DFT results

Formula, Symmetry, Case, Functional, Remark, Result, experiment
(110)-oriented Ir1 V3 surface, Fm-3m, 8.4 Å thin film, HISS+SOC, -, computed band gap 0.00 eV, "bulk Ir1 V3 (A15, Pm-3n): band gap = 0 eV (a metal, no gap)"
Au1 Cu1 Si1, F-43m, "neutral Va_Au, supercell size: 24 atoms", r2SCAN meta-GGA, doubtful: the cell's symmetry or starting geometry may have kept it from a lower structure, mean outward shift of the defect site's first shell of neighbours -0.657 Å; largest shift of a host atom 0.657 Å, -
(0001)-oriented Ti1 Zn6 surface, R-3m, 6.9 Å thin film, BEEF-vdW, doubtful: it includes the strain energy of another functional's geometry, surface energy 1.07 J/m2, -
RuPtRh4Co2Al8, P2/m, -, PET-OMat-S (machine-learned potential), -, shear modulus (Hill average) 84.97 GPa; Young's modulus (Hill average) 221.1 GPa; highest zone-centre vibration of the computed cell 393.4 cm⁻¹; Poisson's ratio (Hill average) 0.301; longitudinal speed of sound in a polycrystal 6.040 km/s; transverse speed of sound in a polycrystal 3.222 km/s, -
Au4AgCu2Sn5, P3m1, "neutral Au vacancy (site 2 of 4), 36-atom cell, from the pure elements", MACE-MPA-0 (machine-learned potential), -, defect formation energy 0.58 eV, -
ordered PdTe0.5Se1.5, Pc, "neutral Se_Pd (next to 4 Se and 2 Te), 24-atom cell, μi = μi(pure element)", OFR2, doubtful: it includes the strain energy of another functional's geometry, defect formation energy 2.28 eV, -
Mg3SnSe4, I-42m, "(100) surface, 15.4 Å film", r2SCAN meta-GGA, doubtful: the gap is so narrow that the bands may be crossed or inverted, computed band gap 0.03 eV, -
Li2 O1, P42/mnm, "N_O, 1/8 substitution", DFT (PBEsol), -, substitution energy 5.68 eV, -
Mo1 Ni6 Sc1, Pmm2, "Mn_Mo, 1/4 substitution", PET-OMat-S (machine-learned potential), -, substitution energy 0.25 eV, -
Fr2Pd3Te4, Fmmm, "(110) surface, 11.9 Å film", r2SCAN meta-GGA, -, surface energy 0.55 J/m2, -
high tridymite (SiO2), -, -, HSE06 hybrid DFT, -, computed band gap 7.19 eV, "SiO2 (amorphous, fused silica): band gap = 9.0 eV (298 K)"
rhombohedral LaGaO3, R-3c, "Nd substituting for La, 25% Nd", r2SCAN meta-GGA, doubtful, computed widest gap near the Fermi level 2.202 eV, "undoped LaGaO3 (orthorhombic perovskite, Pnma): band gap = 4.4 eV"
Ba2 Ir1 O4, I4/mmm, "Fe_Ir, 1/5 substitution", DFT-LDA, -, density of states within about 0.4 eV of the Fermi level 0.479 states/eV per atom; spin polarisation near the Fermi level -3.37 %; largest spin moment on one atom 3.607 μB, -
(10-11)-oriented Cu2 Mg4 Y1 surface, R-3m, 4.1 Å thin film, r²SCAN+SOC, doubtful: it includes the strain energy of another functional's geometry, surface energy 1.07 J/m2, -
Fe1 Mn1 Si4, P4/mmm, "Ga_Si (next to 4 Mn and 1 Si), 1/36 substitution", r²SCAN+rVV10, -, density of states within about 0.4 eV of the Fermi level 0.311 states/eV per atom; spin polarisation near the Fermi level -3.73 %; net spin moment of the cell 8.491 μB; largest spin moment on one atom 1.229 μB, -
Mg14 Ni1 Zr1, P-6m2, "neutral Va_Mg (next to 10 Mg and 2 Zr), supercell size: 32 atoms", HSE06 hybrid DFT, -, density of states within about 0.4 eV of the Fermi level 0.382 states/eV per atom, -